First-principles data

formula  symmetry  case  method  remark  result  measured
LaB3O6  C2, no. 5  -  DFT-PBE  -  lowest Γ-point phonon frequency excluding acoustic modes (imaginary reported as negative) 79.77 cm-1  -
ZrGeN2  R-3m, no. 166  -  revPBE  -  lowest Γ-point phonon frequency excluding acoustic modes (imaginary reported as negative) -151.3 cm-1  -
2H-CuInO2  -  -  PET-OMat-S (machine-learned potential)  -  lowest Γ-point phonon frequency excluding acoustic modes (imaginary reported as negative) 41.48 cm-1  -
TaCo2  Fd-3m, no. 227  -  DFT-r2SCAN  doubtful  lowest Γ-point phonon frequency excluding acoustic modes (imaginary reported as negative) 124.4 cm-1  -
HfSSe  P3m1, no. 156  [1-100]–[11-20] shear strain: +1.5%  PET-MAD-S 1.6+D3(BJ) (machine-learned potential)  -  lowest Γ-point phonon frequency excluding acoustic modes (imaginary reported as negative) 121.4 cm-1  -
SrAuBi  P63/mmc  -0.5% biaxial strain in the (10-10) plane  SevenNet-l3i5 (machine-learned potential)  -  lowest Γ-point phonon frequency excluding acoustic modes (imaginary reported as negative) -25.44 cm-1  -
w-BN  P6_3mc, no. 186  ε_biax = -2.25% in the (0001) plane, all other strains zero  GFN1-xTB (tight binding)  -  lowest Γ-point phonon frequency excluding acoustic modes (imaginary reported as negative) 460.9 cm-1  -
ZrGe3O8  P2/m, no. 10  -  DFT (LDA)  -  lowest Γ-point phonon frequency excluding acoustic modes (imaginary reported as negative) 132.1 cm-1; mean clamped-ion dielectric constant 4.666; long-wavelength refractive index n∞ averaged over polarisation directions 2.160  -
VCr2O6  Cmmm, no. 65  -  PET-OMat-S (machine-learned potential)  -  lowest Γ-point phonon frequency excluding acoustic modes (imaginary reported as negative) -105.5 cm-1  -
CdHg4Se5  Imm2, no. 44  -  SevenNet-l3i5 (machine-learned potential)  -  lowest Γ-point phonon frequency excluding acoustic modes (imaginary reported as negative) 22.39 cm-1  -
HfTiN2  P4/mmm, no. 123  -1.6% strain applied along the [110] axis  DFT-r2SCAN  -  lowest Γ-point phonon frequency excluding acoustic modes (imaginary reported as negative) 202.0 cm-1  -
TaSi3C2Ge2  Cm, no. 8  -  GFN1-xTB (tight binding)  doubtful: it relaxed to a cell whose proportions differ from the given one's by over 8%  lowest Γ-point phonon frequency excluding acoustic modes (imaginary reported as negative) 72.96 cm-1  -
WMoS2Te2  P-6m2, no. 187  -4.5% strain applied along the [1-100] axis  rev-vdW-DF2  -  lowest Γ-point phonon frequency excluding acoustic modes (imaginary reported as negative) 20.96 cm-1  -
alpha-BeCl2  Ibam  +2% biaxial strain in the (100) plane, other dimensions held  MACE-MPA-0+D3(BJ) (machine-learned potential)  -  lowest Γ-point phonon frequency excluding acoustic modes (imaginary reported as negative) 60.31 cm-1  -
hexagonal LaCl3  P63/m  -0.8% biaxial strain in the (0001) plane  DFT-PBE  -  lowest Γ-point phonon frequency excluding acoustic modes (imaginary reported as negative) 76.21 cm-1; mean clamped-ion dielectric constant 3.765; long-wavelength refractive index n∞ averaged over polarisation directions 1.940; double refraction (ne − no) 0.089  unstrained LaCl3 (hexagonal, P63/m): electronic permittivity 3.71 (single crystal, in the basal plane, IR reststrahlen reflection fit), refractive index 1.9
TiNbMo2N4  Cm, no. 8  -  MACE-MPA-0 (machine-learned potential)  -  lowest Γ-point phonon frequency excluding acoustic modes (imaginary reported as negative) 100.7 cm-1  -